Calculated properties

## C2 Ge1 Pb2 Si1 [P3m1, #156]
HSE06 hybrid DFT results
remark: doubtful: the cell and its end members may not have kept one structure
excess enthalpy over a mechanical mixture of P3m1 Pb2SiGe3 and P3m1 Pb2SiC3: -56.98 meV/atom